Calculated properties

| Crystal | Space group | System | Theory | Ni–Al distance to the 2nd nearest Al atom [Å] | Bond-stretching force constant between nickel and its 2nd closest aluminum atom [eV/Å²] | Separation between nickel and its 3rd closest neighbouring oxygen atom [Å] | Ni–O bond-stretching force constant k (3rd closest O atom) [eV/Å²] | Distance between Ni and its 4th closest O neighbour [Å] | Bond-stretching force constant k between Ni and its 4th closest O atom [eV/Å²] |
|---|---|---|---|---|---|---|---|---|---|
| α-Al2O3 | R-3c | interstitial Ni, neutral | DFT-PBEsol | 2.22 | 7.0 | 2.23 | 2.2 | 2.24 | 2.0 |